DFT results

Task: estimate the DD-PBE0 on HSE06 geometries result for an O-site vacancy adjacent to a C dopant on an Al site in alpha-Al2O3 (charge 0, spin 1/2, about C1 symmetry, nucleus: O with 1 C at 1.47 Å and 3 Al at 1.94 to 2.13 Å, 1.47 Å from the atom with the most spin) (remark: this charge is never the stable one).
Answer: ¹⁷O hyperfine coupling (Axx + Ayy + Azz)/3 -9.80 MHz, A_dip(¹⁷O) (A∥ = A_iso + 2A_dip) -8.06 MHz, quadrupolar coupling constant χ of oxygen-17 -8.80 MHz and site spin magnetisation (Voronoi-cell integration) 0.041 electrons

Task: estimate the scalar-relativistic r²SCAN result for an isolated pair of neutral Sr and Ru atoms (lowest electronic state found, spin-unrestricted).
Answer: ⟨S**2⟩ at r = 1.4 Å 0.00, ⟨S**2⟩ at r = 1.5 Å 0.00, ⟨S**2⟩ at r = 1.6 Å 0.00, ⟨S**2⟩ at r = 1.8 Å 0.00, ⟨S**2⟩ at r = 2 Å 2.02 and ⟨S**2⟩ at r = 2.2 Å 2.05

Task: estimate the DFT (r2SCAN) result for vacancy-mediated migration of Co in WSi2 in I4/mmm, No. 139 (substitutional on the Si site, paired with V_Si) (remark: not checked against measurements; activation energies built on it missed their lab check).
Answer: barrier to migration parallel to the (001) plane 0.38 eV, upper bound on the migration barrier for three-dimensional diffusion 2.08 eV and highest saddle-point energy for solute jumps, relative to the most stable solute–vacancy pair 0.09 eV

Q: What does HISS give for a Si dangling bond (backed by three C) near the interface of SiO2 on the polar faces of 4H-SiC (model 3) (0.7 Å into the 4H-SiC from interface 1, the Si face, (0001), of 4H-SiC against SiO2, Fermi level at the VBM of 4H-SiC, against H2 molecules) (remark: one site in one model; not checked against measurements)?
A: The formation energy of the charge state +1 defect from the hydrogen-passivated site is -0.14 eV, the formation energy of the charge state 0 defect from the hydrogen-passivated site is 1.68 eV and the formation energy of the charge state -1 defect from the hydrogen-passivated site is 4.99 eV.

Task: estimate the transition-state theory on HSE06-D3(BJ)//r²SCAN+rVV10 result for the reaction [C2H3O2]* + WCl5 → Cl* + [C2H3O2]WCl4 at a full inhibitor layer of acetic acid (bound by AcOH + NH2* → C2H3O2* + NH3; 4.3 per nm²), less one molecule per cell, on amorphous Si3N4 with 4.3 NH2 and 4.3 NH per nm² (1.16 nm² cell, gas at 10 Pa) (remark: not checked against measurements; its edge-sharing tetrahedra may be unusually reactive; one patch of a glass that a learned potential made; the slab has a lower form; with estimated vibrations).
Answer: lg(r_net / s⁻¹) per site, competing pathways excluded, T = 250 °C -8.8, lg(r_net / s⁻¹) per site, competing pathways excluded, T = 400 °C -7.1 and lg(r_net / s⁻¹) per site, competing pathways excluded, T = 550 °C -5.9

Q: What does r²SCAN+rVV10//rev-vdW-DF2 give for the reaction CH2NH* → CH2N* + H* on W(110) (remark: the same calculation in rev-vdW-DF2 missed its lab check)?
A: The forward activation barrier from the adsorbed reactant is 1.13 eV and the transition-state energy referenced to the vapor-phase reactant is -2.05 eV.

Q: What does r²SCAN+rVV10 give for a free-standing (110) film of 3 cation layers cut from tetragonal (P42/nmc) HfO2 (indexed on a 3.6 × 3.6 × 5.2 Å cell, bare) (remark: not checked against measurements; the film left that phase as it relaxed, and what it became depends on the search)?
A: The slab energy in excess of the bulk crystal divided by the total area of both surfaces is 1.695 J/m², the E_rel (reference: bulk monoclinic P21/c) is 1044.5 meV per cation and the magnitude of the vacuum potential step across the slab is 0.01 eV.

Q: What does r²SCAN on r²SCAN+rVV10 geometries give for the reaction B-O + NH3 → B-NH2 + H-O of one molecule with one B-O bond in Si30B8O72 model of borosilicate glass with four B for every 15 Si (at one 1.37 Å bond of the attacked BO3 unit, selected for low transition-state energy, the leaving O bridging 1 B and 1 Si at an angle of 124°) (remark: not checked against measurements; the glass is a bond-switching model)?
A: The relative energy ΔE of the reactant complex (free gas + empty glass = 0) is -0.83 eV.

Task: estimate the scalar-relativistic ωB97M-V result for a pair of neutral Mg and Cr atoms in vacuum (lowest state identified, atoms colliding head-on, vs. initial relative kinetic energy) (remark: not checked against measurements).
Answer: minimum interatomic separation R_min in a collision at 1 eV 2.118 Å, minimum interatomic separation R_min in a collision at 3 eV 1.849 Å, minimum interatomic separation R_min in a collision at 10 eV 1.491 Å, minimum interatomic separation R_min in a collision at 30 eV 1.182 Å, minimum interatomic separation R_min in a collision at 100 eV 0.897 Å and minimum interatomic separation R_min in a collision at 300 eV 0.634 Å

Task: estimate the r²SCAN+rVV10 on rescaled rev-vdW-DF2 geometries result for the TaSi2(10-12) slab with one Cu atom substituted at the Ta site 4.2 Å below its Si-terminated surface (remark: the same calculation in rev-vdW-DF2 missed its lab check on pure metals).
Answer: substitution energy E_sub (Cu on the Ta site, elemental solid reference states) 3.66 eV

Q: What does ωB97M-V//ωB97X-D3(BJ) give for formation of a rearranged MoHCl⁺ ion via e⁻ + MoH2Cl → MoHCl⁺ + H + 2e⁻ in the gas phase (remark: not checked against measurements)?
A: The thermochemical threshold at 0 K is 10.51 eV.

Task: estimate the transition-state theory on rev-vdW-DF2//r²SCAN+rVV10 result for the ligand transfer F* + AlCl(CH3)2 → CH3* + AlFCl(CH3), which hands CH3 to a top Al atom (originally bonded to 4 F and 2 O) on AlOF (amorphous) (1.39 nm^2 surface supercell) (remark: r2SCAN+rVV10 missed its lab check on barriers; a higher saddle may lie on the way; a lower path may exist; one site of one small amorphous model; other bonds change too; the barrier may be largely the molecule's release from another site; the products lie above the transition state; the starting site has a lower form).
Answer: log10 k (k in s⁻¹) at 150 °C, starting from the adsorbed state -14.6, log10 k (k in s⁻¹) at 250 °C, starting from the adsorbed state -9.6 and log10 k (k in s⁻¹) at 350 °C, starting from the adsorbed state -6.2